When bis(ethylcyclopentadienyl)ruthenium adsorbed on a full inhibitor layer of trimethoxy(propyl)silane (bound by Si(nPr)(OMe)3 → SiC5H13O2* + CH3O*; 1.7 per nm²), less one molecule per cell, on clean TiN(100) (A = 1.78 nm² per cell) is calculated with optB88-vdW//r2SCAN+rVV10 (remark: not checked against measurements; its electronic state is in doubt), the energy of molecular adsorption, with negative values meaning bound is -1.17 eV. When gaseous HfCp2H (name: bis(cyclopentadienyl)hydridohafnium) is calculated with ωB97M-V without VV10//ωB97X-D3(BJ), the μ_tot is 1.93 D.